First-principles data

| Compound | Symmetry | Method | Remark | ω_max(Γ) [cm^-1] |
|---|---|---|---|---|
| YRh2Sn | I4/mmm | HISS | without LO-TO splitting | 221 |